DFT results

[r2SCAN on HSE06 geometries] ordered Hf0.5Zr0.5O2 (#7), F substitutional on O adjacent to a Ti substitutional on Hf, polar orthorhombic phase, Hf and Zr in alternate (001) planes, charge +2, spin 1/2, on the O site with 1 Hf and 2 Zr at a mean 2.11 Å, about C1 symmetry, nucleus: O with 1 Ti at 1.88 Å, 1 Zr at 2.28 Å and 1 Hf at 2.53 Å, 2.22 Å from the atom with the most spin (remark: in a test radical the isotropic part was over 25% off the all-electron value): isotropic ¹⁷O hyperfine coupling a = -68.1 MHz, axial ¹⁷O hyperfine coupling b (A∥ = a + 2b) = -62.3 MHz
[PBEsol ΔSCF on r2SCAN+rVV10 geometries] bare NiSi(010), in the setting Pnma, whose b is the shortest axis, Si atom (bonded to O and 3 C) of intact adsorbed SiMe3(OH), coverage 0.89 per nm² (remark: not checked against measurements; the thin slab distorts; the surface is metastable, as it has a lower form; the hole is probably overscreened in this small cell): core-level Si 2p3/2 binding-energy shift (relative to Si bonded to O and 3 C in gaseous SiMe3(OH), after adding the adsorbate-free surface's work function) = 0.17 eV